Calculated properties

Q: What does r2SCAN+rVV10 give for Mn adatom on a free-standing 1T-TiS2 monolayer containing a single top-layer S vacancy (remark: not checked against measurements)?
A: The permeation barrier through the sheet from the upper side, relative to the adsorption site where the atom lands is 2.04 eV and the energy barrier for penetration through the sheet from below, measured from the landing site is 2.01 eV.